DFT results

[ωB97M-V//ωB97X-D3(BJ)] gas-phase reaction e + PbF → Pb⁺ + F + 2e (remark: not checked against measurements): thermochemical threshold energy at 0 K = 11.05 eV
[DFT-r2SCAN] ZnO (P63mc) with Ga on 2.78% of the Zn sites (1.2×10²¹ cm⁻³), periodic array of neutral dopants, at the undoped r2SCAN lattice (remark: not checked against measurements): change from spin-orbit coupling in the Fermi level's depth in the band (undoped host with as many electrons in rigid bands) = 0.001 eV
[scalar-relativistic LDA] P–As pair (neutral atoms, isolated), lowest-energy state found, classical scattering from the repulsive branch, as a function of c.m. collision energy (remark: not checked against measurements): momentum-transfer cross section (at 100 eV) = 3.36 Å², momentum-transfer cross section (at 300 eV) = 1.95 Å², momentum-transfer cross section (at 1000 eV) = 0.995 Å², momentum-transfer cross section (at 3000 eV) = 0.466 Å²
[harmonic transition-state theory on optB88-vdW//rev-vdW-DF2] the reaction acac* + H2O2* → Hacac* + OOH* on Ir(111), Hacac: acetylacetone (enol), acac: acetylacetonate (remark: the same calculation in rev-vdW-DF2 missed its lab check on barriers; a lower minimum lies just before the saddle): log10 of the forward rate constant in s⁻¹ (200 °C, per site at unit coverages) = 12.4, log10 of the forward rate constant in s⁻¹ (300 °C, per site at unit coverages) = 12.6, log10 of the forward rate constant in s⁻¹ (400 °C, per site at unit coverages) = 12.7
[r2SCAN+rVV10] Fe in place of Ti paired with a vacancy of O at the head-to-tail 90° domain wall on (101) in tetragonal PbTiO3, charge +1, defect at (0.5, 0.5, 0.5) and (1, 0.5, 0.5) of the non-polar parent's cell, one defect per 89 Å² of wall (remark: not checked against measurements; a lower bound): barrier for the same area of wall without the defect = 0.043 eV
[DFT-r2SCAN] amorphous InGaZnO4 of low density (5.24 g/cm³), O atom (bonded to 1 In, 1 Ga and 1 Zn; 3.60 Å from the defect) at an O vacancy (charge 0; the missing O was bonded to 1 In and 3 Zn; nearest metals Zn at 1.8 Å, In at 1.9 Å, Zn at 2.3 Å and Zn at 2.7 Å) (remark: such values missed their lab check; a learned potential made the glass): quadrupole coupling C_Q of ¹⁷O = 4.76 MHz, field-gradient asymmetry η = 0.74
[DFT-r2SCAN] TiSi2 (Cmcm), free-standing 0.46 nm thick (110) film, 8 atomic layers, both faces Si-terminated and cut 0.40 Å above the next Si layer, 300 K, current along [1-10] (remark: not checked against measurements): ballistic conductance per width = 3.75 G₀/nm, ballistic conductance per cross-sectional area = 0.638 ×10¹⁵ S/m², ratio to the bulk's ballistic conductance per area = 2.68, ratio to the bulk's conductivity (at the same constant relaxation time) = 2.73
[r2SCAN+rVV10] amorphous Ta2O5 with 4.7×10¹⁴ OH/cm², inhibitor layer of trimethoxy(propyl)silane (bound by Si(nPr)(OMe)3 + H* → SiC5H13O2* + CH4O), surface cell area 1.27 nm², 0.8 molecules nm⁻² (remark: one patch of a glass that a learned potential made; the slab has a lower form): highest occupied level of the slab (relative to vacuum) = -6.43 eV, lowest unoccupied level of the slab (relative to vacuum) = -2.67 eV
[DFT-r2SCAN] amorphous Ga-Zn oxide (Ga:Zn = 1:2), O atom (bonded to 2 Ga and 2 Zn at 1.87 to 2.21 Å), defect-free, quenched sample 2 (remark: such values missed their lab check; a learned potential made the glass): quadrupole coupling C_Q of ¹⁷O = 1.53 MHz, field-gradient asymmetry η = 0.85
[transition-state theory on optB88-vdW//r2SCAN+rVV10] bare TiN(100), tricarbonyl(cycloheptatriene)molybdenum adsorbed on a full inhibitor layer of acetic acid (bound by AcOH → C2H3O2* + ½ H2; 5.6 per nm²), less one molecule per cell,, 1.78 nm² cell, gas at 10 Pa (remark: not checked against measurements; with estimated vibrations): log10 of the equilibrium fractional coverage by the intact molecule, ignoring reactions (250 °C) = -3.8
[transition-state theory on optB88-vdW//r2SCAN+rVV10] W (110), bare, p-toluidine adsorbed, 10 Pa gas pressure, 1.13 nm² cell (remark: not checked against measurements): log10 of the equilibrium fractional coverage by the intact molecule, ignoring reactions (250 °C) = 0.0
[DFT-r2SCAN] a-In–Ga–Zn–O with cation ratio In:Ga:Zn = 5:1:3, Zn atom (bonded to 4 O; 3.27 Å from the defect) at interstitial H (charge -1; as H on metal; nearest metals Zn at 1.6 Å, Zn at 1.7 Å, Zn at 2.9 Å, In at 2.9 Å and Ga at 3.0 Å) (remark: not checked against measurements; a learned potential made the glass; usually not the lowest form at this charge; without the cell's charged background, about 0.2 eV higher per unit of positive charge; with the core hole its sign may differ): initial-state Zn 1s binding-energy shift (relative to its element's mean in the defect-free film) = -0.30 eV, initial-state Zn 1s binding-energy shift (relative to the same atom without the defect) = -0.26 eV
[optB88-vdW//r2SCAN+rVV10] amorphous WO3 with 4.1 × 10¹⁴ OH/cm² (model of W native oxide), reaction Ru(C6H6)(chd) → Ru(C6H6)* + chd (Ru(C6H6)(chd) = (benzene)(1,3-cyclohexadiene)ruthenium), slab cell with a surface area of 1.46 nm² (remark: not checked against measurements; its electronic state is in doubt; may be too low, as electrons probably enter the slab's coarsely sampled conduction band; one patch of a glass that a learned potential made): reaction energy (from the separated reactants to the separated products) = 0.41 eV
[PBEsol + harmonic transition-state theory on rescaled r2SCAN geometries and vibrations] hexagonal VSi2 (P6222, hexagonal), interstitial H (H(i)) diffusion, slowest axis, which lies in the (001) plane, without tunneling correction (remark: not checked against measurements): log10 of the diffusivity in m²/s (100 °C) = -13.1, log10 of the diffusivity in m²/s (400 °C) = -9.8, log10 of the diffusivity in m²/s (800 °C) = -8.5, activation energy of diffusion (Arrhenius slope at 400 °C) = 0.51 eV, log10 of the diffusion prefactor D0 in m²/s (400 °C) = -6.0
[r2SCAN+rVV10] free-standing (-111) slab of monoclinic (P21/c) Hf0.5Zr0.5O2 with 5 cation layers, bare, with alternating planes of hafnium and zirconium (remark: not checked against measurements): mean bond length of O bound to 2 cations (at the surface) = 1.98 Å, mean Bader charge of O bound to 2 cations (at the surface) = -1.21 e, mean bond length of O bound to 3 cations (at the surface) = 2.14 Å, mean Bader charge of O bound to 3 cations (at the surface) = -1.33 e, mean bond length of O bound to 4 cations (at the surface) = 2.19 Å, mean Bader charge of O bound to 4 cations (at the surface) = -1.36 e
[r2SCAN+rVV10] amorphous Si2N2O (1.7 NH2/nm², 3.4 OH/nm², 3.4 NH/nm²), reaction Ru(tmm)(CO)3 → Ru(tmm)(CO)2* + CO (Ru(tmm)(CO)3 = tricarbonyl(trimethylenemethane)ruthenium) at a full inhibitor layer of (dimethylamino)trimethylsilane (bound by SiMe3(NMe2) + H* → SiC3H9* + C2H7N; 2.5 per nm²), slab cell with a surface area of 1.18 nm² (remark: not checked against measurements; a spectator ligand has slipped on or left its metal; from a constrained structure, not a true saddle; its edge-sharing tetrahedra may be unusually reactive; one patch of a glass that a learned potential made; the slab has a lower form): transition-state energy (relative to the separated reactants) = 2.32 eV, activation barrier (from the adsorbed state) = 2.81 eV, shift of the transition-state energy by the inhibitor (inhibited less uninhibited surface, each at its best site) = 1.37 eV